Task: estimate the LDA result for a (0 1 0)-oriented monoclinic Pb3 S5 Sn2 surface in C2/m (8.8 Å thick).
Answer: ionization potential (IP) 4.24 eV

Q: What does PET-OMAD-S (machine-learned potential) give for orthorhombic Mo2 W1 in Fmmm?
A: The formation energy per atom is 0.00 eV atom⁻¹.

When ZrN (Fm-3m) is measured, the formation enthalpy is -87 kcal/mol, or -1.89 eV/atom (298 K).
Task: estimate the PBE result for hexagonal zirconium mononitride (ZrN) in P63/mmc.
Answer: formation energy per atom -1.76 eV atom⁻¹

Task: estimate the r2SCAN result for cubic Mg1 O8 Rh4 Zn1 in F-43m.
Answer: conduction-band effective mass 0.60 m_0

Task: estimate the PBEsol result for a (110) film of CoTi (about 12 Å thick, with Ga for the outermost Ti).
Answer: highest spin moment of any atom 0.431 μ_B

Task: estimate the PBE+D3(BJ) result for monoclinic Al2 Ga2 In4 S3 Se5 in Pm.
Answer: volume per atom 25.8 Å3/atom

Q: What does TPSS give for a sheet of WMoS3O (remark: doubtful)?
A: The electron affinity is 4.34 eV.

Task: estimate the vdW-DF-cx result for the (100) surface of IrPtSi2 in Pmn21 (7.1 Å film).
Answer: WF 5.03 eV

Q: What does PBE give for a (001) film of TiSi2 (about 9 Å thick)?
A: The WF is 3.66 eV.

Q: What does PBEsol give for RhPt in R-3m?
A: The DOS within ~0.2 eV of EF is 1.666 states/eV per atom and the mean Fermi speed is 4.269 10⁵ m/s.

Measurements on ZrAg (P4/nmm) find a = 3.47 Å (TiCu type (B11)).
Q: What does PBEsol give for B11 ZrAg?
A: The a-axis lattice constant is 3.444 Å, the lattice constant c is 6.513 Å, the density is 8.558 g/cm3, the avg. NN distance rNN is 2.875 Å and the shortest nearest-neighbor distance is 2.851 Å.

Q: What does PW91 give for the (110) surface of Rb2KCrF6 in Fm-3m (6.3 Å film)?
A: The ionization potential (IP) is 3.84 eV.

Task: estimate the PBE result for the (11-20) surface of CdZnO2 in P3m1 (3.4 Å film).
Answer: ionization potential (IP) 5.87 eV

Task: estimate the r2SCAN result for a N dopant on an O site (N_O) (site 5 of 5) in rhombohedral Ag2 Nb4 O11 in R3c (1/22 substitution).
Answer: a-axis lattice constant 6.225 Å, lattice constant c 37.31 Å, mean distance between the dopant and its 3 nearest neighbours 2.072 Å and relative change in volume per atom 0.756 %

Q: What does HSE06@PBE give for a (1 0 0)-oriented orthorhombic Al3 In2 P5 surface in Imm2 (6.0 Å thick)?
A: The calculated minimum direct energy gap is 1.451 eV.

Task: estimate the PET-OMat-S (machine-learned potential) result for ZrVS2Se2 in Pm (remark: doubtful: it includes the strain energy of another functional's geometry).
Answer: formation energy per atom -1.03 eV atom⁻¹

Task: estimate the LDA result for a sheet of HfZrS4 in P2/m (1 layer).
Answer: ionization potential (IP) 6.52 eV

Task: estimate the Tersoff (force field) result for cubic C1 Si7 in P-43m.
Answer: maximum phonon frequency at Γ (simulation cell) 823.5 cm⁻¹ and mixing energy relative to C and Si in the Fd-3m structure 84.44 meV/atom

Q: What does PBE give for orthorhombic K1 Pd3 Rb1 Te4 in Fdd2?
A: The direction-averaged hole mass mh (harmonic mean) is 0.724 m_0 and the enthalpy of mixing ΔH_mix from the Fddd end members Rb2Pd3Te4 and K2Pd3Te4 is 1.217 meV/atom.

Q: What does PBEsol give for a (0 0 1)-oriented bcc iron surface in Im-3m (4.3 Å thick)?
A: The avg. NN distance rNN is 2.413 Å, the extent of the slab's atomic coordinates along the surface normal is 2.772 Å and the shortest nearest-neighbor distance is 2.413 Å.

Task: estimate the WC result for a neutral Y vacancy (V_Y) in orthorhombic Al2 La1 O6 Y1 in Imm2 (supercell of 40 atoms).
Answer: net spin magnetization integrated over the cell 2.998 μ_B and highest spin moment of any atom 0.367 μ_B

Task: estimate the TPSS result for TaNb3C2N2 in Pmm2.
Answer: DOS within ~0.4 eV of EF 0.541 states/eV per atom

Task: estimate the PET-OMAD-S+D3(BJ) (machine-learned potential) result for Bi4Sb2Te9 in C2/m.
Answer: G_VRH 19.79 GPa and E_VRH 51.54 GPa

Q: What does PBE give for cubic Ca1 Cd3 in Pm-3m (remark: doubtful)?
A: The mean Fermi speed is 8.026 10⁵ m/s.